{"compound": "TiTaSi", "space_group": "I4/mmm", "method": "DFT (PBEsol)", "remark": "doubtful: it relaxed to a cell whose proportions differ from the given one's by over 8%", "volume [Å³ per atom]": 16.2}
{"compound": "Zr2Fe2Al", "space_group": "Immm, no. 71", "method": "DFT (PBEsol)", "volume [Å³ per atom]": 15.7}